DFT results

scalar-relativistic r²SCAN run on an isolated pair of neutral Mo and Ru atoms, lowest electronic state found finished: highest occupied orbital energy (1.3 Å apart) = -3.30 eV, highest occupied orbital energy (1.4 Å apart) = -3.05 eV, highest occupied orbital energy (1.5 Å apart) = -3.02 eV, highest occupied orbital energy (1.6 Å apart) = -3.26 eV, highest occupied orbital energy (1.8 Å apart) = -3.61 eV, highest occupied orbital energy (2 Å apart) = -3.73 eV
scalar-relativistic r²SCAN run on Ti + Xe system (two neutral atoms in free space), lowest electronic state found finished: highest occupied orbital energy (0.6 Å apart) = -2.11 eV, highest occupied orbital energy (0.7 Å apart) = -3.27 eV, highest occupied orbital energy (0.8 Å apart) = -4.06 eV, highest occupied orbital energy (0.9 Å apart) = -4.30 eV, highest occupied orbital energy (1 Å apart) = -3.66 eV, highest occupied orbital energy (1.1 Å apart) = -3.45 eV